the reaction CNC(CH₃)NC* + O* → CNC(CH₂)NC* + OH* on the Rh(111) surface was studied in rev-vdW-DF2 (remark: not checked against measurements), where its reaction energy relative to isolated adsorbed species, without coadsorbate interactions equals 1.05 eV.
Within RPBE//rev-vdW-DF2, Ta(NH₃)Br₃(ads) → Ta(NH₃)Br₂(ads) + Br(ads) on ε-TaN(101̄1) (N termination) (remark: this method puts whole depositions too far uphill) is found to have a reaction energy relative to isolated adsorbed species, without coadsorbate interactions of -0.61 eV.
the reaction MoH2Cp2* → MoHCp2* + H* on Si-terminated Mo3Si(110) was studied in r²SCAN+rVV10//rev-vdW-DF2 (remark: this method puts whole depositions too far uphill), where its reaction energy relative to isolated adsorbed species, without coadsorbate interactions equals -0.23 eV.
Within ωB97M-V//r²SCAN+rVV10, the reaction [C4H12NSi]* + Ru(tmm)(CO)3 → [C4H12NSi]Ru(tmm)(CO)2* + CO (Ru(tmm)(CO)3 = tricarbonyl(trimethylenemethane)ruthenium) at a full inhibitor layer of bis(dimethylamino)dimethylsilane (bound by SiMe2(NMe2)2 + H* → SiC4H12N* + C2H7N; 1.8 per nm²), less one molecule per cell, on amorphous Al2O3 with 7.2 OH per nm² (1.11 nm² cell) (remark: not checked against measurements; one patch of a glass that a learned potential made; the slab has a lower form) is found to have a ΔE, separated reactants → adsorbed products of 0.13 eV and a reaction energy from the separated reactants to the separated products of 0.42 eV.
the reaction CHNH* → HCN* + H* on Ru(10-15) was studied in optB88-vdW//rev-vdW-DF2 (remark: not checked against measurements), where its reaction energy relative to isolated adsorbed species, without coadsorbate interactions equals -0.41 eV.
Within rev-vdW-DF2, the reaction CH3CHCH2* → CH2CHCH2* + H* on Si-terminated IrSi(011) (axes b < a < c) (remark: not checked against measurements) is found to have a reaction energy relative to isolated adsorbed species, without coadsorbate interactions of -0.17 eV.
Within rev-vdW-DF2, the reaction Mo(PhEt)* → Mo* + PhEt* on Mo(111) (PhEt: ethylbenzene) (remark: this method puts whole depositions too far uphill) is found to have a reaction energy relative to isolated adsorbed species, without coadsorbate interactions of 0.52 eV.
Within r²SCAN+rVV10//rev-vdW-DF2, the reaction Ti(N(CH3)2)2(NH2)Cl* → Ti(N(CH3)2)2(NH2)* + Cl* on N/Ti-terminated TiN(100) (remark: this method puts whole depositions too far uphill) is found to have a reaction energy relative to isolated adsorbed species, without coadsorbate interactions of 1.21 eV.
The reaction [C4H12NSi]* + Ru(PhEt)(Et-chd) → [C4H12NSi]Ru(PhEt)* + Et-chd (Ru(PhEt)(Et-chd) = (1-ethyl-1,4-cyclohexadiene)(ethylbenzene)ruthenium) at a full inhibitor layer of bis(dimethylamino)dimethylsilane (bound by SiMe2(NMe2)2 + H* → SiC4H12N* + C2H7N; 0.7 per nm²) on methylated amorphous SiO2 (a model of SiOCH), with 2.8 Si-CH3 and 1.4 OH per nm² (1.45 nm² cell) was studied in r²SCAN+rVV10 (remark: not checked against measurements; one patch of a glass that a learned potential made; other bonds change too; the slab may have a lower form), where its reaction energy from the separated reactants to the separated products equals 1.75 eV.
Within RPBE//rev-vdW-DF2, the reaction AlHF* → AlH* + F* on Ir(111) (remark: this method puts whole depositions too far uphill; a bond is so stretched that an adsorbate may be little more than its pieces) is found to have a reaction energy relative to isolated adsorbed species, without coadsorbate interactions of 2.51 eV.
Within r²SCAN+rVV10, the reaction MoCl4* + H2 → MoHCl3* + HCl on Cu2O(100) with 5.6 bridging OH per nm² (a model of copper's native oxide), carrying the product of O-H* + MoCl5 → O-MoCl4* + HCl (1.43 nm² cell) (remark: not checked against measurements) is found to have a ΔE, separated reactants → adsorbed products of 1.04 eV, a reaction energy from the separated reactants to the separated products of 1.40 eV and a by-product desorption energy of 0.36 eV.
Within RPBE//rev-vdW-DF2, hydrogen loss from adsorbed Si₂H₆ (Si₂H₆* → SiH₃SiH₂* + H*) on the Mo/Si-terminated (110) slab of tetragonal MoSi₂ (remark: not checked against measurements; an adsorbate has partly split) is found to have a reaction energy relative to isolated adsorbed species, without coadsorbate interactions of -0.19 eV.
Within optB88-vdW//rev-vdW-DF2, the reaction Al(dmap)(CH3)* → Al(dmap)* + CH3* on Al/Ni-terminated NiAl(110) (dmap: 1-dimethylamino-2-propoxide) (remark: this method puts whole depositions too far uphill) is found to have a reaction energy relative to isolated adsorbed species, without coadsorbate interactions of 0.97 eV.
Within optB88-vdW//rev-vdW-DF2, the reaction CCCCC* → CCCC* + C* on Al/Rh-terminated RhAl(110) (remark: not checked against measurements) is found to have a reaction energy relative to isolated adsorbed species, without coadsorbate interactions of 0.98 eV.
Within optB88-vdW//rev-vdW-DF2, *AlH(CH₃)Cl → *Al(CH₃)Cl + *H on Al₃Ta(110) (Al-terminated) (remark: this method puts whole depositions too far uphill) is found to have a reaction energy relative to isolated adsorbed species, without coadsorbate interactions of 0.66 eV.
Within r²SCAN+rVV10//rev-vdW-DF2, the elementary step HCN* + * → CH* + N* on C54-TiSi₂(111) with Si termination (remark: not checked against measurements) is found to have a reaction energy relative to isolated adsorbed species, without coadsorbate interactions of -0.93 eV.
Within rev-vdW-DF2, the surface dissociation step CHNH* + * → CNH* + H* on Al/Sc-terminated Al₃Sc(111) (remark: not checked against measurements) is found to have a reaction energy relative to isolated adsorbed species, without coadsorbate interactions of 0.62 eV.
the decomposition of surface-bound W(CH₂)(CH₃)₅ to surface-bound W(CH₃)₅ and CH₂ on silicon-terminated tetragonal WSi₂(112) was studied in optB88-vdW//rev-vdW-DF2 (remark: this method puts whole depositions too far uphill; the surface itself rearranges), where its reaction energy relative to isolated adsorbed species, without coadsorbate interactions equals -0.27 eV.
Within optB88-vdW//rev-vdW-DF2, the reaction Ni(CH2CHCH)(Cp)* → Ni(Cp)* + CH2CHCH* on Ni-terminated δ-Ni2Si(100) (axes b < a < c) (remark: this method puts whole depositions too far uphill) is found to have a reaction energy relative to isolated adsorbed species, without coadsorbate interactions of -0.05 eV.
Within RPBE//rev-vdW-DF2, the reaction SiH2OC(CH3)(CHC(CH3)(O))* → SiHOC(CH3)(CHC(CH3)(O))* + H* on Sc/Si-terminated ScSi(010) (axes c < a < b) (remark: not checked against measurements; the program warned about an electronic state) is found to have a reaction energy relative to isolated adsorbed species, without coadsorbate interactions of -0.27 eV.
Within r²SCAN+rVV10//rev-vdW-DF2, cyclo[CH(SiCl₂)CHCHCHCH](ads) → C5H5(ads) + SiCl₂(ads) over Si-terminated CoSi₂ (111) (remark: not checked against measurements) is found to have a reaction energy relative to isolated adsorbed species, without coadsorbate interactions of -0.01 eV.
The reaction MoO2Cl2 → MoO2Cl2* (between the inhibitors) at a full inhibitor layer of pyridine (bound by pyridine → C5H4N* + ½ H2; 4.7 per nm²), less one molecule per cell, on clean W(110) (1.48 nm² cell) was studied in rev-vdW-DF2//r²SCAN+rVV10 (remark: not checked against measurements; the inhibitors move aside, over an unknown barrier), where its ΔE, separated reactants → adsorbed products equals -3.25 eV.
The reaction Si-O + HF → Si-F + H-O of one molecule with one Si-O bond in fluorine-doped silicate glass (SiOF) with 7 at% F (Si₃₆F₈O₆₈ supercell) (mean over 3 typical bonds) was studied in r²SCAN+rVV10 (remark: this method missed its lab check on reaction energies; the glass is a bond-switching model), where its energy change on reaction, starting from the free gas and the gas-free glass (negative when favoured) equals -0.12 eV.
the reaction HCl* + O* → OH* + Cl* on Ni/Si-terminated NiSi(111) precovered with 10.4 O per nm² (1.16 nm² cell) was studied in RPBE//rev-vdW-DF2 (remark: not checked against measurements; the surface itself rearranges; the layer rearranges into a lower form than its reference; an adsorbed state may be short-lived; the layer has a lower arrangement that the search missed; the search may have missed a lower arrangement of the layer; may include a further rebuilding of the surface), where its reaction energy relative to isolated adsorbed species, without coadsorbate interactions equals -1.07 eV.